DFT results

Compound & Space group & observed & Theory & Result \\
\hline
wurtzite boron nitride & - & BN (phase not stated): band gap = 6.0 eV (indirect) & WC & theoretical bandgap 5.01 eV \\
NaCl-type vanadium monohydride & - & - & PET-OMat-S (machine-learned potential) & V/N 7.7 Å^3/atom \\
Mg$_4$TiSnO$_8$ & F$\bar{4}$3m & - & MACE-MPA-0 (machine-learned potential) & bulk modulus B$_0$ 145 GPa \\
YAu$_2$ & I4/mmm & - & r²SCAN & V/N 20.9 Å^3/atom \\